First-principles data

Formula	Space group	Case	Method	Highest power factor over relaxation time (300 K) [×10¹⁰ W/(m K² s)]	Highest power factor over relaxation time (600 K) [×10¹⁰ W/(m K² s)]	Highest power factor over relaxation time (900 K) [×10¹⁰ W/(m K² s)]
CdZn3Se4	Amm2	holes	r2SCAN with spin–orbit coupling	6.8	22	43